Calculations on the reaction HfCp(NMe2)3 → C11H22HfN3* + H* (by C-H scission; HfCp(NMe2)3 = (cyclopentadienyl)tris(dimethylamido)hafnium) at a full inhibitor layer of isopropanol (bound by iPrOH → C3H7O* + ½ H2; 3.8 per nm²) on Ru (0001), bare (A = 1.57 nm² per cell) with r2SCAN+rVV10 (remark: the inhibitors move aside, over an unknown barrier) yield a Bader charge of the reacting Ru atom at the transition state of 0.09 e, a Bader charge of the reacting C atom at the transition state of -0.24 e and a Bader charge of the reacting H atom at the transition state of -0.04 e.